DFT results

A two-dimensional (2D) nanosheet of tantalum(IV) sulfide (bilayer, parallel stacking, S above subsurface S) was studied in rev-vdW-DF2, where its work function equals 5.29 eV.

Within DFT (LDA), a sheet of VS2 (two layers, turned 180°, S over S) (remark: doubtful) is found to have a work function of 6.27 eV.